Calculated properties

Compound  Space group  System  Theory  Remark  Isotropic ⁴³Ca hyperfine coupling a [MHz]  Axial ⁴³Ca hyperfine coupling b (A∥ = a + 2b) [MHz]
β-Ga2O3  C2/m  Ca on Ga's site next to Li on Ga's site, charge -2, spin 1/2, on the Ga site with 4 O at a mean 1.84 Å and the Ga site with 6 O at a mean 2.00 Å, about C1 symmetry, nucleus: Ca with 6 O at 2.15 to 2.36 Å, part of the defect, 2.28 Å from the atom with the most spin  PBEsol on HSE06 geometries  the isotropic part lacks core polarization  3.10  0.13